First-principles data

Q: What does r²SCANh give for Bi11O48PSc12 (space group C2)?
A: The theoretical band gap with spin-orbit coupling is 2.38 eV, the density is 6.80 g/cm³ and the energy above competing phases is 69 meV/atom.